Computed values

Q: What does DFT-PBEsol give for polar Pca2₁ ZrO₂ containing Ca on 6.25% of cation sites together with compensating O-site vacancies on 3.12% of O sites ((001) film with εxx = εyy = +2% in the film plane, one quasirandom Zr₃₀Ca₂O₆₂ supercell, monodomain, index 1 for the long axis, index 3 for the polarization direction relative to fluorite) (remark: not checked against measurements; the polar phase is strongly distorted; functionals disagree widely)?
A: The e33 is -1.38 C m⁻².